First-principles data

| Compound | Symmetry | System | Functional | Remark | Result |
|---|---|---|---|---|---|
| Ni$_3$In | #139 | (1 0 0) facet, film 3.8 angstroms in thickness | PBEsol+SOC | - | surface energy per unit area 1.75 J/m2 |
| Cd$_3$Zn$_4$SSe$_6$ | #8 | - | DFT-HSE06 | - | E$_f$ -0.82 eV atom⁻¹ |
| Cs$_2$K$_2$OsO$_4$ | #12 | - | DFT-PBEsol | - | E$_f$ -1.29 eV atom⁻¹ |
| ordered In$_{0.5}$Al$_{0.5}$P$_{0.25}$As$_{0.75}$ | #35 | - | rSCAN | - | hole conductivity effective mass (directional harmonic mean) 0.200 m_e |
| MnSn | P6/mmm | (10-11) surface, 4.2 Å film | optB86b-vdW | - | E$_{vac}$ − E$_F$ 4.18 eV |
| tetragonal double perovskite Ba$_2$HoTaO$_6$ | - | (1 0 0) facet, film 5.9 angstroms in thickness | DFT-PBEsol | - | magnetization M 0.40 μB per atom |
| ZrNbBi | #69 | - | DFT-r2SCAN | - | bulk modulus B$_0$ 111 GPa |
| YTlSSe | P63mc | - | DFT-HSE06 | doubtful | conduction-band effective mass 0.44 m_e |
| MgNi$_2$Cu$_3$ | #191 | point defect Zn$_{Mg}$, 1 out of 6 | DFT-r2SCAN | - | substitution energy 0.60 eV |
| Hg2SSe | I-42d | (110) surface, 6.4 Å film | PET-OMAD-S (machine-learned potential) | - | surface energy per unit area 0.23 J/m2 |
| ordered Ba$_{0.5}$Sr$_{0.5}$Au$_2$ | #71 | (1 0 0) facet, film 9.5 angstroms in thickness | DFT-r2SCAN | - | E$_{vac}$ − E$_F$ 3.23 eV |
| CrCo$_5$Al$_4$ | #123 | - | PET-OMat-S (machine-learned potential) | - | E$_f$ -0.45 eV atom⁻¹ |